| Crystal | Space group | Case | Theory | Result |
|---|---|---|---|---|
| Cd3Hg2Zn2Te7 | R3m | +2.25% biaxial strain in the (0001) plane | PW91 | E_strain 7.490 meV/atom; average of the two in-plane principal stresses (tension taken as positive) 1.538 GPa |
| CdZnSSe | P3m1, trigonal | at p = 4 GPa | MACE-MPA-0+D3(BJ) (machine-learned potential) | average volume per atom 22.4 Å3/atom |